Calculated properties

compound  symmetry  functional  remark  result
monoclinic Mg1 S4 Zn3  Pm, monoclinic  DFT (r2SCAN)  signs depend on the cell's orientation  e31 component of the piezoelectric stress tensor 0.00 C m⁻²; e32 component of the piezoelectric stress tensor 0.07 C m⁻²; e33 component of the piezoelectric stress tensor -0.08 C m⁻²; e35 component of the piezoelectric stress tensor 0.15 C m⁻²
SrCu2(BO3)2  I-42m  r2SCAN and HSE06  signs depend on the cell's orientation  e14 component of the piezoelectric stress tensor -0.02 C m⁻²; e36 component of the piezoelectric stress tensor -0.03 C m⁻²
tetragonal Ag1 Al2 Au1 Te4  I-42m, tetragonal  r2SCAN+rVV10 and r2SCAN  signs depend on the cell's orientation  e14 component of the piezoelectric stress tensor -0.10 C m⁻²; e36 component of the piezoelectric stress tensor -0.08 C m⁻²
monoclinic As1 P2 Sb1  Cm, monoclinic  r2SCAN+rVV10 and r2SCAN  signs depend on the cell's orientation  e31 component of the piezoelectric stress tensor 0.23 C m⁻²; e32 component of the piezoelectric stress tensor -0.27 C m⁻²; e33 component of the piezoelectric stress tensor -0.65 C m⁻²; e35 component of the piezoelectric stress tensor 0.18 C m⁻²
α-germanium nitride  -  DFT (r2SCAN)  signs depend on the cell's orientation  e11 component of the piezoelectric stress tensor -0.05 C m⁻²; e15 component of the piezoelectric stress tensor -0.04 C m⁻²; e31 component of the piezoelectric stress tensor 0.02 C m⁻²; e33 component of the piezoelectric stress tensor 0.16 C m⁻²
triclinic Ga1 In1 Se2 Te2 Zn1  P1, triclinic  r2SCAN+rVV10 and r2SCAN  signs depend on the cell's orientation  e21 component of the piezoelectric stress tensor -0.01 C m⁻²; e22 component of the piezoelectric stress tensor 0.01 C m⁻²; e23 component of the piezoelectric stress tensor 0.00 C m⁻²; e24 component of the piezoelectric stress tensor 0.05 C m⁻²; e25 component of the piezoelectric stress tensor 0.11 C m⁻²; e26 component of the piezoelectric stress tensor -0.01 C m⁻²
monoclinic Ag2 S2 Se2 Sn1 Sr1  C2, monoclinic  r2SCAN+rVV10 and r2SCAN  signs depend on the cell's orientation  e34 component of the piezoelectric stress tensor 0.02 C m⁻²; e36 component of the piezoelectric stress tensor -0.14 C m⁻²
tetragonal Cr1 Mo1 O4  I4_1md, tetragonal  r2SCAN+U and HSE06  signs depend on the cell's orientation  e15 component of the piezoelectric stress tensor -0.32 C m⁻²; e31 component of the piezoelectric stress tensor -0.17 C m⁻²; e33 component of the piezoelectric stress tensor -1.93 C m⁻²
rhombohedral Co1 Cr2 Mn1 O6  R3, rhombohedral  r2SCAN+U and HSE06  signs depend on the cell's orientation  e11 component of the piezoelectric stress tensor 0.22 C m⁻²; e14 component of the piezoelectric stress tensor 0.17 C m⁻²; e15 component of the piezoelectric stress tensor 0.17 C m⁻²; e22 component of the piezoelectric stress tensor 0.05 C m⁻²; e31 component of the piezoelectric stress tensor 0.23 C m⁻²; e33 component of the piezoelectric stress tensor 0.01 C m⁻²
triclinic O24 V1 Zr11  P1, triclinic  r2SCAN+U and HSE06  signs depend on the cell's orientation  e31 component of the piezoelectric stress tensor 0.10 C m⁻²; e32 component of the piezoelectric stress tensor -0.13 C m⁻²; e33 component of the piezoelectric stress tensor 0.41 C m⁻²; e34 component of the piezoelectric stress tensor -0.03 C m⁻²; e35 component of the piezoelectric stress tensor 0.01 C m⁻²; e36 component of the piezoelectric stress tensor 0.05 C m⁻²
cubic Ge1 Rh1 Ta1  F-43m, cubic  DFT (r2SCAN)  signs depend on the cell's orientation  e14 component of the piezoelectric stress tensor 0.03 C m⁻²
TiRuIrAl  F-43m  DFT (r2SCAN)  signs depend on the cell's orientation  e14 component of the piezoelectric stress tensor -0.47 C m⁻²
monoclinic strontium aluminate (SrAl2O4)  P2_1, monoclinic  DFT (r2SCAN)  signs depend on the cell's orientation  e34 component of the piezoelectric stress tensor -0.09 C m⁻²; e36 component of the piezoelectric stress tensor 0.13 C m⁻²
cubic As1 Au1 Ba1 Sr1  F-43m, cubic  r2SCAN+rVV10 and r2SCAN  signs depend on the cell's orientation  e14 component of the piezoelectric stress tensor -0.10 C m⁻²
monoclinic Al1 Ga1 Te3  Cc, monoclinic  r2SCAN+rVV10 and r2SCAN  signs depend on the cell's orientation  e31 component of the piezoelectric stress tensor 0.05 C m⁻²; e32 component of the piezoelectric stress tensor 0.09 C m⁻²; e33 component of the piezoelectric stress tensor 0.03 C m⁻²; e35 component of the piezoelectric stress tensor -0.01 C m⁻²
hexagonal In1 Lu1 O3  P6_3cm, hexagonal  DFT (r2SCAN)  signs depend on the cell's orientation  e15 component of the piezoelectric stress tensor 0.01 C m⁻²; e31 component of the piezoelectric stress tensor -0.06 C m⁻²; e33 component of the piezoelectric stress tensor -0.09 C m⁻²